Relaxed structures from a DFT study of Mo substituting for Si at the coincidence interface of tetragonal MoSi2(110) with O-terminated α-quartz SiO2(0001)

They can include metastable forms and reference structures, such as a clean host or a free molecule. Learned potentials proposed many of the starting structures, and made any amorphous part.

A periodic cell (Mo48O84Si128), relaxed in r2SCAN with the first 48 atoms held:
260
Lattice="13.5521 0 0 6.7438 11.755 0 -0.2335 0.089 22.9267" pbc="T T T"
Si 16.516 5.208 0.252
Si 14.206 8.975 0.281
Si 16.353 10.419 0.336
Si 7.395 2.476 0.444
Si 11.933 5.32 0.374
Si 7.378 5.059 0.493
Si 9.69 6.48 0.521
Si 7.354 10.395 0.459
Si 11.919 10.469 0.474
Mo 9.691 11.632 0.635
Si 2.939 2.711 0.666
Mo 9.672 3.852 0.741
Mo 14.16 3.919 0.703
Mo 7.372 7.801 0.739
Mo 16.52 7.82 0.676
Mo 18.681 11.581 0.721
Si 5.207 1.284 0.845
Mo 5.17 3.839 0.82
Si 14.221 6.475 0.783
Mo 11.906 7.844 0.814
Mo 14.148 11.671 0.774
Si 9.551 1.259 0.918
Si 5.196 6.381 0.853
Si 9.777 9.135 0.862
Si 18.684 9.075 0.961
Si 13.561 1.619 1.105
Si 11.735 5.017 20.385
Si 16.52 6.663 20.63
Si 7.005 3.799 20.745
Si 12.997 10.16 20.708
Si 10.858 0.272 20.845
Si 2.146 1.629 20.866
O 11.549 3.495 20.899
Si 7.978 8.313 20.953
O 2.802 5.294 21.49
O 13.618 8.91 21.526
O 2.365 0.235 21.636
O 16.378 7.924 21.607
O 7.434 2.557 21.688
O 6.739 5.064 21.739
O 11.591 6.006 21.662
O 17.234 10.795 21.851
O 12.468 11.173 21.883
O 11.331 1.356 22
O 8.478 7.139 22.009
O 7.2 9.367 21.969
O 1.94 2.75 22.056
Si 11.523 3.014 22.494
Si 4.03 0.564 2.944
Mo 1.8 1.885 2.884
Si 8.574 3.205 2.91
Si 13.048 3.309 2.925
Si 6.303 4.484 2.924
Si 10.806 4.503 2.854
Si 15.309 4.531 2.895
Mo 8.555 5.83 2.935
Si 10.82 7.134 2.939
Si 15.354 7.15 2.92
Si 8.514 8.414 2.935
Si 13.06 8.456 2.913
Si 8.552 11.039 2.896
Si 13.069 11.022 2.903
Si 17.548 11.035 2.886
Si 8.533 0.554 3.007
Mo 6.288 1.892 3.012
Mo 10.834 1.873 2.986
Si 4.047 3.23 2.962
Mo 4.036 5.831 3.009
Mo 13.072 5.843 2.96
Si 6.311 7.118 2.975
Si 17.535 8.422 3.019
Mo 6.296 9.729 3.016
Mo 10.787 9.748 3.02
Mo 15.325 9.732 3.006
Si 13.07 0.473 3.067
Si 5.187 1.248 5.199
Si 0.668 1.26 5.208
Si 9.716 1.26 5.202
Si 2.891 2.546 5.185
Si 7.43 2.55 5.23
Si 11.938 2.56 5.216
Mo 14.2 3.848 5.19
Mo 5.167 3.858 5.221
Mo 9.69 3.861 5.204
Si 7.442 5.167 5.184
Si 11.94 5.17 5.207
Si 16.448 5.173 5.22
Si 5.146 6.468 5.208
Si 9.662 6.455 5.172
Si 14.176 6.469 5.181
Mo 7.42 7.771 5.233
Mo 11.932 7.774 5.22
Mo 16.446 7.774 5.243
Si 5.164 9.086 5.239
Si 9.677 9.088 5.2
Si 14.202 9.094 5.191
Si 7.407 10.368 5.247
Si 11.926 10.389 5.228
Si 16.433 10.376 5.21
Mo 9.651 11.716 5.214
Mo 14.181 11.7 5.237
Mo 18.701 11.691 5.242
Si 4.044 3.211 7.439
Si 6.29 4.517 7.45
Si 10.8 7.114 7.444
Si 15.32 7.14 7.447
Si 4.068 0.611 7.479
Si 8.578 0.603 7.463
Si 13.049 0.611 7.474
Mo 1.757 1.906 7.452
Mo 6.293 1.882 7.496
Mo 10.808 1.93 7.461
Si 8.571 3.209 7.497
Si 13.056 3.204 7.533
Si 10.807 4.487 7.526
Si 15.314 4.51 7.51
Mo 4.012 5.843 7.454
Mo 8.551 5.795 7.47
Mo 13.071 5.808 7.482
Si 6.285 7.123 7.498
Si 8.539 8.406 7.489
Si 13.06 8.435 7.472
Mo 6.282 9.716 7.503
Mo 10.78 9.732 7.458
Mo 15.317 9.743 7.481
Si 8.521 11.035 7.464
Si 13.044 11.055 7.5
Si 17.581 11.052 7.503
Si 17.611 8.46 7.551
Si 2.909 2.518 9.629
Mo 5.127 3.829 9.571
Si 9.779 1.272 9.727
Si 14.126 1.286 9.674
Si 7.383 2.568 9.722
Si 7.43 5.114 9.701
Si 12.023 5.086 9.745
Si 2.967 5.231 9.741
Si 5.123 6.447 9.747
Si 9.707 6.434 9.686
Si 14.176 6.469 9.708
Mo 7.446 7.716 9.726
Mo 11.946 7.77 9.652
Mo 16.441 7.831 9.708
Si 9.716 9.034 9.723
Si 11.869 10.369 9.724
Si 16.428 10.462 9.742
Mo 9.604 11.707 9.659
Mo 14.172 11.709 9.71
Mo 18.697 11.694 9.654
Mo 9.71 3.85 9.773
Mo 14.284 3.837 9.798
Si 14.2 9.13 9.756
Si 7.347 10.324 9.768
Mo 5.084 1.278 10.121
Mo 5.122 9.129 10.241
Mo 11.916 2.506 10.793
O 10.055 3.666 11.934
Si 15.53 3.943 11.919
Si 7.619 6.722 11.92
Si 16.634 8.731 11.941
Si 8.882 11.334 11.892
Si 6.843 0.489 11.95
Si 12.253 7.598 11.977
O 5.395 1.332 12.358
O 3.393 3.245 12.465
O 18.242 8.815 12.542
O 12.481 1.988 12.6
O 8.725 5.838 12.726
O 7.56 11.774 12.722
O 13.552 7.058 12.799
O 9.633 10.259 12.825
O 6.322 6.691 12.947
O 15.755 9.662 12.941
O 15.249 4.999 13.121
O 11.238 8.096 13.145
Si 9.427 4.43 13.209
Si 4.484 2.384 13.308
O 7.562 0.199 13.364
Si 13.385 1.038 13.54
Si 5.542 7.925 13.645
Si 10.468 9.334 13.835
Si 14.315 6.097 13.855
O 5.587 3.311 14.023
O 8.25 3.591 14.016
Si 15.242 10.769 14.003
O 3.579 1.515 14.336
O 10.6 4.827 14.265
O 6.679 8.872 14.31
O 12.414 0.16 14.5
O 14.447 1.886 14.453
O 11.603 10.284 14.486
O 16.52 11.469 14.649
O 13.203 5.327 14.719
O 15.318 7.015 14.734
O 4.439 7.355 14.667
O 9.38 8.696 14.828
Si 6.921 3.489 14.952
O 14.254 10.042 15.045
Si 2.278 1.771 15.3
Si 11.738 5.104 15.371
Si 7.872 8.695 15.41
Si 17.88 11.751 15.472
Si 16.69 7.082 15.597
Si 12.75 10.209 15.633
O 6.702 4.831 15.827
O 6.989 2.215 15.958
O 2.462 3.182 16.044
O 7.656 7.273 16.097
O 11.363 6.444 16.206
O 2.256 0.52 16.32
O 10.881 1.359 16.289
O 11.883 3.826 16.348
O 3.36 5.669 16.336
O 7.776 9.912 16.444
O 12.448 8.896 16.487
O 18.124 10.491 16.461
O 12.66 11.576 16.47
O 16.564 8.323 16.621
Si 7.259 5.93 16.873
Si 6.552 1.162 17.112
Si 2.712 4.389 17.087
Si 11.312 2.598 17.223
Si 11.937 7.56 17.226
Si 8.463 11.096 17.289
O 8.611 5.351 17.538
Si 17.353 9.469 17.461
O 14.843 4.833 17.72
O 7.912 0.743 17.896
O 6.104 6.319 17.938
O 9.996 3.116 18.009
O 13.244 6.982 17.97
O 5.397 1.774 18.07
O 12.478 2.074 18.216
O 3.763 3.879 18.19
O 10.721 8.034 18.191
O 9.703 10.515 18.159
O 7.273 11.671 18.197
O 16.253 10.328 18.292
O 4.927 8.731 18.365
Si 9.349 4.454 18.654
Si 14.181 5.913 18.738
Si 4.543 2.756 19.048
Si 5.565 7.388 19.038
Si 15.339 11.494 18.965
Si 13.245 0.953 19.092
Si 10.35 9.338 19.08
O 10.561 5.317 19.303
O 15.382 6.694 19.467
O 8.221 4.059 19.726
O 13.21 5.121 19.747
O 11.72 9.821 19.774
O 14.139 10.836 19.803
O 9.575 0.616 19.932
O 3.43 1.948 19.913
O 4.433 6.671 19.916
O 6.874 7.797 19.911
O 18.897 11.815 19.907
O 0.754 1.695 20.047
O 5.613 3.499 19.99
O 9.245 8.925 20.191

A periodic cell (Mo48O84Si128), relaxed in r2SCAN with the first 48 atoms held:
260
Lattice="13.5521 0 0 6.7438 11.755 0 -0.2335 0.089 22.9267" pbc="T T T"
Si 16.516 5.208 0.252
Si 14.206 8.975 0.281
Si 16.353 10.419 0.336
Si 7.395 2.476 0.444
Si 11.933 5.32 0.374
Si 7.378 5.059 0.493
Si 9.69 6.48 0.521
Si 7.354 10.395 0.459
Si 11.919 10.469 0.474
Mo 9.691 11.632 0.635
Si 2.939 2.711 0.666
Mo 9.672 3.852 0.741
Mo 14.16 3.919 0.703
Mo 7.372 7.801 0.739
Mo 16.52 7.82 0.676
Mo 18.681 11.581 0.721
Si 5.207 1.284 0.845
Mo 5.17 3.839 0.82
Si 14.221 6.475 0.783
Mo 11.906 7.844 0.814
Mo 14.148 11.671 0.774
Si 9.551 1.259 0.918
Si 5.196 6.381 0.853
Si 9.777 9.135 0.862
Si 18.684 9.075 0.961
Si 13.561 1.619 1.105
Si 11.735 5.017 20.385
Si 16.52 6.663 20.63
Si 7.005 3.799 20.745
Si 12.997 10.16 20.708
Si 10.858 0.272 20.845
Si 2.146 1.629 20.866
O 11.549 3.495 20.899
Si 7.978 8.313 20.953
O 2.802 5.294 21.49
O 13.618 8.91 21.526
O 2.365 0.235 21.636
O 16.378 7.924 21.607
O 7.434 2.557 21.688
O 6.739 5.064 21.739
O 11.591 6.006 21.662
O 17.234 10.795 21.851
O 12.468 11.173 21.883
O 11.331 1.356 22
O 8.478 7.139 22.009
O 7.2 9.367 21.969
O 1.94 2.75 22.056
Si 11.523 3.014 22.494
Si 4.029 0.562 2.941
Mo 1.8 1.885 2.887
Si 8.578 3.205 2.909
Si 13.05 3.309 2.924
Si 6.304 4.481 2.927
Si 10.808 4.504 2.858
Si 15.311 4.53 2.896
Mo 8.556 5.829 2.941
Si 10.822 7.13 2.939
Si 15.354 7.146 2.918
Si 8.514 8.41 2.933
Si 13.062 8.453 2.915
Si 8.551 11.036 2.888
Si 13.071 11.02 2.901
Si 17.549 11.033 2.885
Si 8.534 0.551 3.006
Mo 6.29 1.891 3.01
Mo 10.836 1.871 2.988
Si 4.05 3.229 2.963
Mo 4.037 5.831 3.012
Mo 13.076 5.842 2.967
Si 6.312 7.117 2.975
Si 17.532 8.418 3.025
Mo 6.295 9.726 3.016
Mo 10.787 9.744 3.02
Mo 15.327 9.727 3.011
Si 13.07 0.472 3.067
Si 5.191 1.246 5.186
Si 0.671 1.26 5.21
Si 9.718 1.26 5.202
Si 2.895 2.546 5.182
Si 7.437 2.551 5.219
Si 11.941 2.56 5.214
Mo 14.203 3.847 5.198
Mo 5.168 3.856 5.225
Mo 9.693 3.864 5.207
Si 7.445 5.163 5.191
Si 11.948 5.169 5.226
Si 16.452 5.172 5.227
Si 5.15 6.458 5.202
Si 9.664 6.45 5.177
Si 14.178 6.467 5.192
Mo 7.419 7.771 5.242
Mo 11.935 7.77 5.225
Si 5.165 9.082 5.235
Si 9.679 9.083 5.199
Si 14.204 9.09 5.201
Si 7.409 10.369 5.228
Si 11.931 10.381 5.219
Si 16.431 10.377 5.206
Mo 9.648 11.711 5.209
Mo 14.181 11.694 5.235
Mo 18.706 11.685 5.246
Mo 16.449 7.771 5.264
Si 4.037 0.578 7.42
Mo 10.806 1.925 7.449
Si 10.811 7.116 7.445
Si 8.567 0.61 7.457
Si 13.054 0.616 7.47
Mo 1.777 1.897 7.463
Mo 6.309 1.895 7.468
Si 4.052 3.208 7.454
Si 8.581 3.213 7.501
Si 13.059 3.198 7.547
Si 6.297 4.497 7.479
Si 10.819 4.489 7.53
Si 15.31 4.503 7.5
Mo 4.035 5.81 7.465
Mo 8.553 5.796 7.49
Mo 13.079 5.819 7.502
Si 6.29 7.098 7.499
Si 15.279 7.103 7.532
Si 8.555 8.406 7.479
Si 13.066 8.417 7.478
Si 17.558 8.419 7.491
Mo 6.265 9.7 7.522
Mo 10.789 9.731 7.459
Mo 15.318 9.757 7.502
Si 8.52 11.026 7.475
Si 13.05 11.047 7.495
Si 17.571 11.071 7.511
Si 5.127 1.249 9.629
Mo 5.144 3.842 9.615
Si 0.621 1.262 9.679
Si 9.768 1.312 9.706
Si 2.934 2.458 9.659
Si 7.383 2.566 9.737
Si 12.053 5.043 9.724
Si 7.461 5.094 9.739
Si 2.948 5.222 9.692
Si 9.732 6.438 9.674
Mo 7.447 7.736 9.727
Mo 11.952 7.756 9.679
Mo 16.4 7.787 9.739
Si 9.732 9.043 9.725
Si 14.165 9.119 9.729
Mo 9.592 11.666 9.652
Mo 14.131 11.728 9.697
Mo 18.709 11.753 9.66
Mo 14.298 3.828 9.779
Mo 9.738 3.866 9.782
Si 5.145 6.429 9.769
Si 7.396 10.364 9.814
Si 11.849 10.374 9.751
Si 16.401 10.492 9.764
Mo 5.191 9.115 9.889
Mo 14.272 6.426 10.38
Mo 11.987 2.415 10.77
Si 15.632 3.983 11.845
Si 6.762 0.579 11.914
O 10.027 3.689 11.943
Si 7.639 6.72 11.916
Si 16.722 8.831 11.895
Si 8.997 11.332 11.93
Si 12.26 7.588 11.982
O 3.579 3.329 12.275
O 5.424 1.344 12.498
O 13.675 6.814 12.539
O 12.572 1.966 12.574
O 18.217 8.831 12.617
O 8.747 5.884 12.76
O 9.688 10.125 12.771
O 7.679 11.764 12.793
O 6.311 6.696 12.897
O 15.753 9.684 12.879
O 7.65 0.262 13.24
Si 9.414 4.447 13.219
O 15.279 4.792 13.23
Si 4.508 2.438 13.293
O 11.495 8.105 13.309
Si 13.422 0.997 13.551
Si 5.545 7.913 13.647
Si 14.373 5.991 13.82
Si 10.507 9.289 13.867
Si 15.231 10.807 13.927
O 8.22 3.622 14.01
O 5.543 3.39 14.082
O 3.477 1.639 14.257
O 10.582 4.831 14.29
O 6.707 8.829 14.311
O 12.384 0.102 14.423
O 14.371 1.861 14.558
O 15.357 6.99 14.627
O 11.498 10.337 14.587
O 13.168 5.407 14.681
O 4.487 7.298 14.693
O 16.495 11.445 14.665
O 9.399 8.562 14.772
O 14.183 10.074 14.911
Si 6.905 3.547 14.966
Si 2.251 1.836 15.317
Si 11.727 5.134 15.377
Si 7.91 8.699 15.398
Si 17.878 11.749 15.44
Si 16.693 7.098 15.567
Si 12.74 10.244 15.628
O 6.727 4.915 15.808
O 6.99 2.284 15.988
O 2.432 3.26 16.029
O 10.926 1.39 16.22
O 11.369 6.476 16.212
O 7.659 7.367 16.234
O 7.894 10.016 16.308
O 2.341 0.622 16.381
O 11.915 3.861 16.352
O 3.32 5.727 16.386
O 16.529 8.383 16.533
O 12.503 8.919 16.493
O 18.136 10.519 16.466
O 12.707 11.61 16.465
Si 7.27 5.965 16.906
Si 6.564 1.203 17.121
Si 2.692 4.424 17.107
Si 11.332 2.609 17.194
Si 11.949 7.594 17.226
Si 8.503 11.153 17.267
Si 17.335 9.482 17.427
O 8.618 5.355 17.546
O 14.817 4.842 17.737
O 7.919 0.782 17.915
O 10.008 3.119 17.978
O 6.1 6.29 17.973
O 13.234 7.001 17.994
O 5.39 1.789 18.072
O 7.26 11.668 18.148
O 12.479 2.071 18.202
O 3.748 3.89 18.195
O 10.717 8.071 18.167
O 9.699 10.544 18.178
O 4.888 8.7 18.325
O 16.238 10.338 18.269
Si 9.355 4.443 18.649
Si 14.172 5.929 18.753
Si 5.555 7.389 19.039
Si 15.335 11.502 18.962
Si 13.246 0.944 19.071
Si 4.537 2.769 19.05
Si 10.345 9.356 19.082
O 10.565 5.31 19.298
O 15.386 6.705 19.465
O 8.227 4.042 19.722
O 13.215 5.13 19.766
O 11.717 9.824 19.779
O 14.135 10.836 19.795
O 9.575 0.612 19.934
O 3.432 1.956 19.918
O 4.436 6.674 19.931
O 6.862 7.826 19.904
O 18.896 11.817 19.899
O 0.763 1.675 20.028
O 5.61 3.509 19.991
O 9.246 8.921 20.19

A periodic cell (Mo48O84Si128), relaxed in r2SCAN with the first 48 atoms held:
260
Lattice="13.5521 0 0 6.7438 11.755 0 -0.2335 0.089 22.9267" pbc="T T T"
Si 16.516 5.208 0.252
Si 14.206 8.975 0.281
Si 16.353 10.419 0.336
Si 7.395 2.476 0.444
Si 11.933 5.32 0.374
Si 7.378 5.059 0.493
Si 9.69 6.48 0.521
Si 7.354 10.395 0.459
Si 11.919 10.469 0.474
Mo 9.691 11.632 0.635
Si 2.939 2.711 0.666
Mo 9.672 3.852 0.741
Mo 14.16 3.919 0.703
Mo 7.372 7.801 0.739
Mo 16.52 7.82 0.676
Mo 18.681 11.581 0.721
Si 5.207 1.284 0.845
Mo 5.17 3.839 0.82
Si 14.221 6.475 0.783
Mo 11.906 7.844 0.814
Mo 14.148 11.671 0.774
Si 9.551 1.259 0.918
Si 5.196 6.381 0.853
Si 9.777 9.135 0.862
Si 18.684 9.075 0.961
Si 13.561 1.619 1.105
Si 11.735 5.017 20.385
Si 16.52 6.663 20.63
Si 7.005 3.799 20.745
Si 12.997 10.16 20.708
Si 10.858 0.272 20.845
Si 2.146 1.629 20.866
O 11.549 3.495 20.899
Si 7.978 8.313 20.953
O 2.802 5.294 21.49
O 13.618 8.91 21.526
O 2.365 0.235 21.636
O 16.378 7.924 21.607
O 7.434 2.557 21.688
O 6.739 5.064 21.739
O 11.591 6.006 21.662
O 17.234 10.795 21.851
O 12.468 11.173 21.883
O 11.331 1.356 22
O 8.478 7.139 22.009
O 7.2 9.367 21.969
O 1.94 2.75 22.056
Si 11.523 3.014 22.494
Si 4.026 0.566 2.942
Mo 1.796 1.887 2.882
Si 8.57 3.208 2.91
Si 13.043 3.31 2.925
Si 6.299 4.486 2.925
Si 10.801 4.506 2.859
Si 15.304 4.533 2.896
Mo 8.55 5.834 2.93
Si 10.817 7.135 2.937
Si 15.351 7.151 2.923
Si 8.511 8.417 2.933
Si 13.058 8.457 2.915
Si 8.547 11.04 2.889
Si 13.066 11.025 2.902
Si 17.543 11.038 2.887
Si 8.529 0.557 3.007
Mo 6.285 1.896 3.011
Mo 10.828 1.877 2.986
Si 4.043 3.233 2.961
Mo 4.032 5.834 3.009
Mo 13.069 5.845 2.959
Si 6.305 7.12 2.974
Si 17.53 8.426 3.019
Mo 6.292 9.729 3.014
Mo 10.783 9.749 3.016
Mo 15.321 9.733 3.008
Si 13.066 0.476 3.066
Si 0.66 1.263 5.21
Si 5.181 1.253 5.189
Si 9.706 1.264 5.206
Si 2.882 2.551 5.185
Si 7.429 2.559 5.225
Si 11.929 2.565 5.217
Mo 5.157 3.866 5.221
Mo 9.684 3.864 5.205
Mo 14.192 3.851 5.192
Si 7.436 5.173 5.18
Si 11.934 5.174 5.209
Si 16.441 5.176 5.224
Si 5.14 6.472 5.206
Si 9.662 6.459 5.173
Si 14.169 6.472 5.181
Mo 7.411 7.775 5.233
Mo 11.93 7.778 5.214
Mo 16.441 7.776 5.248
Si 5.151 9.093 5.24
Si 9.672 9.089 5.197
Si 14.192 9.098 5.197
Si 7.399 10.377 5.236
Si 11.921 10.388 5.22
Si 16.421 10.383 5.211
Mo 9.641 11.716 5.202
Mo 14.171 11.703 5.236
Mo 18.689 11.701 5.235
Si 4.023 0.581 7.419
Si 4.035 3.227 7.445
Si 6.285 4.519 7.449
Mo 8.57 5.806 7.426
Si 10.788 7.113 7.439
Si 8.555 0.62 7.463
Si 13.038 0.614 7.472
Mo 1.76 1.911 7.455
Mo 6.289 1.902 7.468
Mo 10.793 1.937 7.464
Si 8.545 3.226 7.535
Si 13.047 3.206 7.529
Si 10.805 4.488 7.536
Si 15.305 4.504 7.515
Mo 3.998 5.831 7.466
Mo 13.065 5.805 7.486
Si 6.28 7.125 7.514
Si 15.305 7.146 7.451
Si 8.527 8.433 7.469
Si 13.038 8.434 7.483
Mo 6.25 9.743 7.475
Mo 10.778 9.735 7.458
Mo 15.297 9.753 7.488
Si 8.501 11.034 7.472
Si 13.038 11.051 7.498
Si 17.56 11.062 7.507
Si 17.595 8.468 7.552
Si 5.112 1.26 9.635
Si 2.91 2.439 9.642
Mo 5.136 3.875 9.621
Mo 9.575 11.673 9.634
Si 9.76 1.278 9.722
Si 14.132 1.268 9.678
Si 2.917 5.24 9.733
Si 9.667 6.453 9.7
Si 14.162 6.472 9.709
Mo 11.922 7.743 9.669
Mo 7.395 7.798 9.665
Mo 16.42 7.839 9.714
Si 9.687 9.061 9.714
Mo 14.113 11.74 9.691
Mo 18.681 11.721 9.656
Si 7.376 2.558 9.821
Mo 14.297 3.815 9.792
Si 12.036 5.07 9.76
Si 5.094 6.486 9.756
Si 14.167 9.146 9.76
Si 7.359 10.37 9.772
Si 11.824 10.371 9.758
Si 16.38 10.484 9.758
Mo 9.716 3.842 9.864
Mo 7.39 5.191 9.863
Mo 5.156 9.145 10.123
Mo 11.934 2.5 10.81
Si 6.757 0.524 11.924
Si 15.635 3.937 11.866
Si 16.689 8.713 11.941
Si 8.955 11.358 11.905
O 10.131 3.629 11.988
Si 7.578 6.085 12.044
Si 12.298 7.567 11.991
O 3.545 3.244 12.325
O 5.418 1.274 12.517
O 18.297 8.781 12.505
O 12.519 1.981 12.595
O 7.629 11.803 12.742
O 13.592 6.954 12.77
O 9.635 10.2 12.807
O 15.833 9.651 12.947
O 8.844 5.798 13.031
O 6.379 6.678 12.979
O 15.334 4.93 13.122
O 7.665 0.207 13.234
O 11.341 8.106 13.184
Si 4.534 2.389 13.318
Si 9.533 4.327 13.324
Si 13.414 1.03 13.549
Si 5.608 7.934 13.632
Si 14.395 6.041 13.842
Si 10.496 9.321 13.835
O 5.612 3.353 14.042
Si 15.273 10.792 13.955
O 8.318 3.486 14.076
O 3.536 1.61 14.331
O 6.742 8.891 14.275
O 10.744 4.632 14.357
O 12.418 0.133 14.465
O 14.414 1.895 14.508
O 11.582 10.32 14.496
O 15.401 7.003 14.67
O 4.511 7.379 14.673
O 16.525 11.481 14.666
O 13.314 5.294 14.764
O 9.431 8.648 14.831
Si 6.952 3.48 14.972
O 14.243 10.081 14.971
Si 2.263 1.835 15.326
Si 11.858 5.063 15.434
Si 7.918 8.716 15.392
Si 17.896 11.778 15.462
Si 16.743 7.111 15.578
Si 12.76 10.224 15.608
O 6.772 4.858 15.803
O 6.968 2.224 15.996
O 2.443 3.264 16.029
O 7.643 7.336 16.145
O 10.934 1.425 16.228
O 11.424 6.436 16.183
O 2.286 0.613 16.384
O 3.394 5.723 16.37
O 12.49 8.892 16.447
O 7.843 9.986 16.364
O 12.026 3.856 16.491
O 18.142 10.551 16.493
O 12.674 11.568 16.483
O 16.577 8.377 16.567
Si 7.279 5.957 16.875
Si 6.549 1.154 17.134
Si 2.728 4.436 17.096
Si 11.343 2.606 17.245
Si 11.958 7.574 17.203
Si 8.491 11.133 17.284
O 8.629 5.387 17.549
Si 17.365 9.492 17.45
O 14.862 4.87 17.734
O 7.918 0.745 17.906
O 6.11 6.304 17.941
O 9.999 3.132 17.981
O 13.245 7.008 17.989
O 5.393 1.753 18.098
O 10.728 8.055 18.148
O 3.776 3.881 18.182
O 9.716 10.531 18.163
O 7.275 11.641 18.202
O 12.443 2.016 18.268
O 4.928 8.721 18.343
O 16.256 10.323 18.3
Si 9.351 4.46 18.649
Si 14.178 5.934 18.749
Si 5.566 7.384 19.03
Si 15.344 11.491 18.97
Si 13.247 0.908 19.113
Si 4.543 2.758 19.051
Si 10.353 9.338 19.068
O 10.559 5.319 19.309
O 15.373 6.718 19.483
O 8.217 4.051 19.715
O 13.21 5.125 19.748
O 11.723 9.811 19.774
O 14.144 10.838 19.811
O 9.585 0.622 19.926
O 3.423 1.959 19.914
O 4.428 6.671 19.908
O 6.866 7.799 19.915
O 18.91 11.767 19.938
O 5.609 3.501 19.998
O 0.752 1.673 20.054
O 9.245 8.911 20.174
